Calculated properties

When a neutral F atom interacting with a neutral Ti atom in vacuum (spin-polarized (unrestricted), lowest state found) is calculated with scalar-relativistic Hartree-Fock (remark: unlike r2SCAN's), the excess of α over β electrons at an interatomic distance of 1 Å is 1 and the excess of α over β electrons at an interatomic distance of 1.4 Å is 1. We ran scalar-relativistic Hartree-Fock on a neutral Be atom interacting with a neutral Hf atom in vacuum (spin-polarized (unrestricted), lowest state found) (remark: unlike r2SCAN's) and found that its excess of α over β electrons at an interatomic distance of 0.3 Å is 4, its excess of α over β electrons at an interatomic distance of 0.35 Å is 2, its excess of α over β electrons at an interatomic distance of 1.6 Å is 4 and its excess of α over β electrons at an interatomic distance of 1.8 Å is 2. We ran scalar-relativistic LDA on a neutral B atom interacting with a neutral Sb atom in vacuum (spin-polarized (unrestricted), lowest state found) (remark: unlike r2SCAN's) and found that its excess of α over β electrons at an interatomic distance of 1.8 Å is 0.00. When a neutral Li atom interacting with a neutral Sr atom in vacuum (spin-polarized (unrestricted), lowest state found) is calculated with scalar-relativistic r2SCAN, the excess of α over β electrons at an interatomic distance of 0.1 Å is 3, the excess of α over β electrons at an interatomic distance of 0.125 Å is 3, the excess of α over β electrons at an interatomic distance of 0.15 Å is 3, the excess of α over β electrons at an interatomic distance of 0.2 Å is 3, the excess of α over β electrons at an interatomic distance of 0.25 Å is 3 and the excess of α over β electrons at an interatomic distance of 0.3 Å is 3. When a neutral Sn atom interacting with a neutral Sb atom in vacuum (spin-polarized (unrestricted), lowest state found) is calculated with scalar-relativistic LDA (remark: unlike r2SCAN's), the excess of α over β electrons at an interatomic distance of 0.8 Å is 1. We ran scalar-relativistic PBE0 on a neutral B atom interacting with a neutral Mn atom in vacuum (spin-polarized (unrestricted), lowest state found) (remark: unlike r2SCAN's) and found that its excess of α over β electrons at an interatomic distance of 1.5 Å is 2. When a neutral Sc atom interacting with a neutral Cs atom in vacuum (spin-polarized (unrestricted), lowest state found) is calculated with scalar-relativistic CCSD(T) (remark: unlike r2SCAN's), the excess of α over β electrons at an interatomic distance of 1 Å is 2 and the excess of α over β electrons at an interatomic distance of 1.4 Å is 2. We ran scalar-relativistic r2SCAN on a neutral Xe atom interacting with a neutral Pt atom in vacuum (spin-polarized (unrestricted), lowest state found) and found that its excess of α over β electrons at an interatomic distance of 1 Å is 0.00, its excess of α over β electrons at an interatomic distance of 1.1 Å is 0.00, its excess of α over β electrons at an interatomic distance of 1.2 Å is 0.00, its excess of α over β electrons at an interatomic distance of 1.3 Å is 0.00, its excess of α over β electrons at an interatomic distance of 1.4 Å is 0.00 and its excess of α over β electrons at an interatomic distance of 1.5 Å is 0.00. When an isolated pair of neutral Sn and W atoms (lowest electronic state found, spin-unrestricted) is calculated with scalar-relativistic r2SCAN (remark: spin-contaminated, so the true ground state's may differ), the excess of α over β electrons at an interatomic distance of 0.5 Å is 0.00, the excess of α over β electrons at an interatomic distance of 1.5 Å is 2, the excess of α over β electrons at an interatomic distance of 2.2 Å is 4 and the excess of α over β electrons at an interatomic distance of 2.4 Å is 4. We ran scalar-relativistic ωB97M-V on a neutral Be atom interacting with a neutral Nb atom in vacuum (spin-polarized (unrestricted), lowest state found) (remark: unlike r2SCAN's) and found that its excess of α over β electrons at an interatomic distance of 0.4 Å is 1 and its excess of α over β electrons at an interatomic distance of 1.6 Å is 1. When a neutral Sr atom interacting with a neutral Xe atom in vacuum (spin-polarized (unrestricted), lowest state found) is calculated with scalar-relativistic MP2 (remark: unlike r2SCAN's), the excess of α over β electrons at an interatomic distance of 0.4 Å is 0.00, the excess of α over β electrons at an interatomic distance of 1.3 Å is 2 and the excess of α over β electrons at an interatomic distance of 1.5 Å is 0.00. When a neutral N atom interacting with a neutral Ne atom in vacuum (spin-polarized (unrestricted), lowest state found) is calculated with scalar-relativistic r2SCAN, the excess of α over β electrons at an interatomic distance of 2.2 Å is 3, the excess of α over β electrons at an interatomic distance of 2.4 Å is 3 and the excess of α over β electrons at an interatomic distance of 2.6 Å is 3. When an isolated pair of neutral Br and Ta atoms (lowest electronic state found, spin-unrestricted) is calculated with scalar-relativistic CCSD(T) (remark: unlike r2SCAN's), the excess of α over β electrons at an interatomic distance of 1.3 Å is 2, the excess of α over β electrons at an interatomic distance of 1.4 Å is 2, the excess of α over β electrons at an interatomic distance of 1.5 Å is 2 and the excess of α over β electrons at an interatomic distance of 1.6 Å is 2. We ran scalar-relativistic LDA on a neutral Zn atom interacting with a neutral Ga atom in vacuum (spin-polarized (unrestricted), lowest state found) (remark: unlike r2SCAN's) and found that its excess of α over β electrons at an interatomic distance of 1.4 Å is 1. When an isolated pair of neutral Br and Rb atoms (lowest electronic state found, spin-unrestricted) is calculated with scalar-relativistic r2SCAN, the excess of α over β electrons at an interatomic distance of 0.8 Å is 2, the excess of α over β electrons at an interatomic distance of 0.9 Å is 2, the excess of α over β electrons at an interatomic distance of 1 Å is 2, the excess of α over β electrons at an interatomic distance of 1.1 Å is 2, the excess of α over β electrons at an interatomic distance of 1.2 Å is 2 and the excess of α over β electrons at an interatomic distance of 1.3 Å is 0.00. When a neutral Cu atom interacting with a neutral Ba atom in vacuum (spin-polarized (unrestricted), lowest state found) is calculated with scalar-relativistic Hartree-Fock (remark: unlike r2SCAN's), the excess of α over β electrons at an interatomic distance of 0.45 Å is 5, the excess of α over β electrons at an interatomic distance of 1.1 Å is 3, the excess of α over β electrons at an interatomic distance of 1.2 Å is 3, the excess of α over β electrons at an interatomic distance of 1.3 Å is 3, the excess of α over β electrons at an interatomic distance of 1.4 Å is 3 and the excess of α over β electrons at an interatomic distance of 1.5 Å is 3.